Simulation summary

[r2SCAN+rVV10 with HSE06 band edges] bilayer with WSeS on top of MoS2 (remark: this method failed a lab check: barrier for holes): valence band lineup (MoS2 measured from WSeS) = -0.328 eV
[r2SCAN+rVV10 with HSE06 band edges] CdCl2 on PdS2 (remark: this method failed a lab check: barrier for holes): valence band lineup (PdS2 measured from CdCl2) = 2.75 eV
[r2SCAN+rVV10 with HSE06 band edges] bilayer with ZrS3 on top of TeO2 (remark: this method failed a lab check: barrier for holes): valence band lineup (TeO2 measured from ZrS3) = 0.0252 eV
[r2SCAN+rVV10 with HSE06 band edges] bilayer with MgI2 on top of WS2 (remark: this method failed a lab check: barrier for holes): valence band lineup (WS2 measured from MgI2) = 0.907 eV